{"formula": "Zn3AsCl2Br", "sg": "Pm, monoclinic", "xc": "MACE-MPA-0 (machine-learned potential)", "Hill-averaged shear modulus G_H [GPa]": 12.38, "polycrystalline Young's modulus (Hill) [GPa]": 31.47, "Poisson's ratio from the Hill-averaged bulk and shear moduli": 0.271, "longitudinal acoustic velocity (polycrystalline average) [km/s]": 3.331, "transverse sound velocity v_t of the polycrystalline aggregate [km/s]": 1.867, "Debye temperature from elastic wave velocities [K]": 203.3}
{"formula": "α-quartz GeO2", "xc": "HSE", "computed E_g [eV]": 5.54, "measured": "band gap = 6.6 eV (hexagonal, quartz type)"}
{"formula": "AuNi2IO6", "sg": "R3, rhombohedral", "xc": "GGA-PBEsol", "remark": "doubtful", "formation energy from the elements [eV atom⁻¹]": -0.34}
{"formula": "MgV2B6", "sg": "P6/mmm", "xc": "GGA-PBEsol", "mean atomic volume [Å³/atom]": 8.1}
{"formula": "C12H16NiO2S8", "sg": "P-1, triclinic", "xc": "GW (G0W0 from PBEsol)", "computed E_g^dir [eV]": 1.725}
{"formula": "HMnOI", "sg": "Pmc2_1, orthorhombic", "xc": "HSE", "computed E_g [eV]": 2.30}
{"formula": "LaCo2B2", "sg": "I4/mmm", "xc": "OFR2", "formation energy from the elements [eV atom⁻¹]": -0.55}
{"formula": "Al2TeS4", "sg": "C2/m, monoclinic", "case": "+1.5% shear strain between [010] and [100]", "xc": "rMS-RPBEl", "conduction-band effective mass [m0]": 0.47}